Computed values

| compound | space group | system | functional | result |
|---|---|---|---|---|
| Mg-Rh-Al compound Mg$_2$Rh$_2$Al | P4/mbm | neutral Va$_\text{Mg}$, simulation box of 40 atoms | hybrid DFT (HSE06) | density of states within about 0.4 eV of the Fermi level 0.154 states/eV per atom |
| Hf2InC MAX phase | P63/mmc | - | DFT-PBEsol | density of states within about 0.4 eV of the Fermi level 0.279 states/eV per atom |
| Co-Pt-Al compound CoPt$_2$Al$_4$ | R-3m | neutral Al$_\text{Pt}$, simulation box of 28 atoms | r2SCAN+rVV10 | density of states within about 0.4 eV of the Fermi level 0.318 states/eV per atom |
| Nb$_2$W$_2$S$_5$Te$_3$ | Pm | Nb-site vanadium (4-fold site), on 1 of 4 sublattice sites | v2-sregTM | density of states within about 0.4 eV of the Fermi level 0.354 states/eV per atom; spin polarisation near the Fermi level -11.63 %; net spin moment of the cell 2.152 μB; largest spin moment on one atom 1.358 μB |